According to r²SCAN, the (20-1) surface of KTlSiSe3 in C2/m has a surface energy of 0.17 J m⁻².

At the r²SCAN level, CaMg2Pd in Cmcm shows a cell volume per atom of 23.1 Å³ per atom.